DFT results

the reaction Si2Cl6* → 2 SiCl3* on Si-terminated tetragonal MoSi2(112) precovered with 16.9 Si per nm² (1.24 nm² cell) was studied in rev-vdW-DF2 (remark: the layer has a lower arrangement that the search missed; the surface itself rearranges; counts from the reactant's rearranged layer; a lower path, on which other bonds change too, may exist; DFT didn't follow the whole path), where its r‡(Si–Si), breaking bond equals 2.90 angstrom, its TS imaginary mode frequency with a frozen slab (absolute value) equals 60 cm-1, its net Bader charge of the adsorbate at the transition state equals -0.86 e and its zero-point energy correction to the forward activation energy equals -0.05 eV.
Within rev-vdW-DF2, the reaction Si2Cl6* → 2 SiCl3* on Co/Si-terminated CoSi(100) precovered with 2.6 Me-amd per nm² (1.56 nm² cell, Me-amd: N,N'-dimethylacetamidinate) (remark: the barrier may be too high, as the path starts above the reactants' lowest state; the barrier may be too low, as DFT didn't follow the whole path) is found to have a r‡(Si–Si), breaking bond of 3.27 angstrom, a TS imaginary mode frequency with a frozen slab (absolute value) of 112 cm-1, a net Bader charge of the adsorbate at the transition state of -0.99 e and a zero-point energy correction to the forward activation energy of -0.05 eV.